According to r²SCAN, double perovskite barium magnesium tungstate (space group Fm-3m) has a formation enthalpy of -3.0 eV per atom.
At the HSE06 level, KCaVO4 (space group P21/c) shows a formation enthalpy of -2.7 eV per atom.
At the r²SCAN level, WBO4 (space group I4_1/amd) shows a formation enthalpy of -2.3 eV per atom.
According to r2SCAN+U, tribarium tungstate (space group C2/c) has a formation enthalpy of -2.9 eV per atom.
At the r2SCAN+rVV10 level, (PH4)Cl·3HF (space group P1) shows a formation enthalpy of -1.0 eV per atom.
According to r2SCAN+rVV10, NaGaGeSi2As2 (space group R3m) has a formation enthalpy of -0.2 eV per atom.
According to r²SCAN, LiP3 (space group P1) has a formation enthalpy of -0.3 eV per atom.
According to r2SCAN+rVV10, Cu6Pd3Te5 (space group I4/mmm) has a formation enthalpy of -0.1 eV per atom.